When Cr diffusion along the Σ5 (310)[001] symmetric tilt grain boundary in fcc Au is calculated with GGA-PBEsol (remark: the same calculation in r2SCAN missed its lab check; may depend on the cell's width; metastable, as the host can rebuild around the defect), the energy change on segregation from the lowest-energy site in bulk Au (negative if energetically favourable) is -0.02 eV.